Computed values

compound & space group & system & method & remark & result \\
\hline
SrAuIn & Pnma & (010) surface, 4.7 Å film & LDA & - & density of electronic states g(E) within roughly 0.2 eV on either side of the Fermi level 0.603 states/eV per atom \\
MgLa$_3$Y$_2$ & P4/mmm & - & LDA & - & density of electronic states g(E) within roughly 0.2 eV on either side of the Fermi level 1.404 states/eV per atom \\
AuCu$_3$(110) surface & Pmmm & 4.3 Å film & HSE06 & doubtful & density of electronic states g(E) within roughly 0.2 eV on either side of the Fermi level 0.308 states/eV per atom \\
Y2ZnSn & P21/m & (001) surface, 7.9 Å film & LDA & - & density of electronic states g(E) within roughly 0.2 eV on either side of the Fermi level 1.313 states/eV per atom \\
Fe$_2$Co(110) surface & I4/mmm & 9.9 Å film & r²SCAN+rVV10 & - & density of electronic states g(E) within roughly 0.2 eV on either side of the Fermi level 0.523 states/eV per atom; degree of spin polarisation around E$_F$ -53.38 %; largest on-site spin moment 3.082 Bohr magnetons \\
RhPdAs(10$\bar{1}$0) surface & P$\bar{6}$2m & 22.3 Å film & PBEsol & - & density of electronic states g(E) within roughly 0.2 eV on either side of the Fermi level 0.338 states/eV per atom \\
TiV$_3$(100) surface & P4/nmm & 4.5 Å film & r2SCAN & - & density of electronic states g(E) within roughly 0.2 eV on either side of the Fermi level 1.165 states/eV per atom \\
La$_3$PtCu(010) surface & C2/m & 6.1 Å film & HSE06 & - & density of electronic states g(E) within roughly 0.2 eV on either side of the Fermi level 0.783 states/eV per atom \\
YScTe(100) surface & P4/nmm & 6.3 Å film & r2SCAN & - & density of electronic states g(E) within roughly 0.2 eV on either side of the Fermi level 1.091 states/eV per atom \\
VHfTaO$_6$(100) surface & P4$_2$nm & 7.1 Å film & PBEsol & - & density of electronic states g(E) within roughly 0.2 eV on either side of the Fermi level 0.336 states/eV per atom; degree of spin polarisation around E$_F$ 99.86 %; largest on-site spin moment 1.720 Bohr magnetons \\
Mg$_2$RhAl$_3$(10$\bar{1}$0) surface & P6$_3$/mmc & 4.5 Å film & PBEsol & - & density of electronic states g(E) within roughly 0.2 eV on either side of the Fermi level 0.621 states/eV per atom \\
Zr$_6$InC(11$\bar{2}$0) surface & R$\bar{3}$ & 8.5 Å film & HSE06 & - & density of electronic states g(E) within roughly 0.2 eV on either side of the Fermi level 0.868 states/eV per atom \\
Y$_6$AsSe$_5$(010) surface & C2/m & 6.0 Å film & GAM & doubtful & density of electronic states g(E) within roughly 0.2 eV on either side of the Fermi level 0.564 states/eV per atom \\
Y$_6$PSe$_3$S$_2$(010) surface & C2/m & 11.8 Å film & r²SCAN+rVV10 & - & density of electronic states g(E) within roughly 0.2 eV on either side of the Fermi level 0.419 states/eV per atom \\
ScTaGa(100) surface & P4/nmm & 9.7 Å film & PBEsol & - & density of electronic states g(E) within roughly 0.2 eV on either side of the Fermi level 0.910 states/eV per atom \\
Hf3Co2Zn3 & P-62m & (10-10) surface, 17.4 Å film & r2SCAN & - & density of electronic states g(E) within roughly 0.2 eV on either side of the Fermi level 0.678 states/eV per atom \\
LaZr$_8$(001) surface & I4/mmm & 9.0 Å film & r2SCAN & doubtful & density of electronic states g(E) within roughly 0.2 eV on either side of the Fermi level 1.693 states/eV per atom \\
Fe$_3$Co$_2$Pt(10$\bar{1}$0) surface & P$\bar{3}$m1 & 7.0 Å film & HSE06 & - & density of electronic states g(E) within roughly 0.2 eV on either side of the Fermi level 0.261 states/eV per atom; degree of spin polarisation around E$_F$ 5.79 % \\
Ti3GaC & C2/m & (110) surface, 5.9 Å film & PBEsol & - & density of electronic states g(E) within roughly 0.2 eV on either side of the Fermi level 0.776 states/eV per atom \\
NiAu$_2$(110) surface & I4/mmm & 10.0 Å film & HSE06 & - & density of electronic states g(E) within roughly 0.2 eV on either side of the Fermi level 0.474 states/eV per atom \\
Cu$_2$HfP$_2$ & P$\bar{3}$m1 & - & LDA & - & density of electronic states g(E) within roughly 0.2 eV on either side of the Fermi level 0.134 states/eV per atom \\
ScAuAg(100) surface & P4/nmm & 5.3 Å film & mTASK & - & density of electronic states g(E) within roughly 0.2 eV on either side of the Fermi level 0.573 states/eV per atom \\
Ni$_3$Si$_4$(010) surface & C2/m & 5.4 Å film & PBEsol & - & density of electronic states g(E) within roughly 0.2 eV on either side of the Fermi level 0.412 states/eV per atom \\
Co$_5$Ni$_2$ & - & (001)-cut slab, about 11 Å thick ({210} on the underlying cubic axes), with Ru for the outermost Co & AM05 & - & density of electronic states g(E) within roughly 0.2 eV on either side of the Fermi level 1.238 states/eV per atom; degree of spin polarisation around E$_F$ -26.13 %; largest on-site spin moment 1.630 Bohr magnetons \\